Computed values

With r2SCAN+rVV10, we obtain for silver antimony sulfide [P2$_1$/m] a magnetic moment of 0.0 μB per atom.
With r2SCAN, we obtain for CsAlS$_2$ [C2/c] a V/N of 31 Å3/atom.
With r2SCAN, we obtain for boron phosphate [Pa-3] a ρ of 3.06 g/cm^3, a decomposition energy ΔE$_d$ (compound minus competing phases) of 46 meV/atom and an atomization energy per atom of 5.92 eV per atom. In the lab, BPO4 (tetragonal, I-4) shows a density of 2.807 g/cm³ (X-ray density, hydrothermally grown).
Calculations on CaBiO$_3$ [R3] with r2SCAN+rVV10 yield a m$_h$* along the heaviest direction of 2.55 mₑ, an energy separation between the highest and second-highest valence bands at the VBM k-point of 1.53 eV, a minimum interband spacing to the next-higher band over near-edge electron states of 3.24 eV, a smallest energy separation to the next band among states near the valence band maximum of 1.41 eV and a max(⟨m$_e$*⟩, ⟨m$_h$*⟩) of 1.80 mₑ.
Calculations on LiIr [P6$_3$/mmc] with r2SCAN yield a line resistivity at 8 nm linewidth and 300 K (square cross-section, r2SCAN) of 10.6 micro-ohm cm.
Calculations on CNOF$_5$ [Cm] with rev-vdW-DF2 yield a V/N of 15 Å3/atom.
With r2SCAN, we obtain for PdBi [P2$_1$3] a magnetic moment of 0.0 μB per atom.
Calculations on KPd$_2$Sb$_2$ [I4/mmm] with r2SCAN, for the best-conducting or the mean polarisation (remark: above a zero of ε1 at 3.00 eV that is too damped to count) yield a lowest plasmon energy (best-conducting or mean polarization) of 13.11 eV.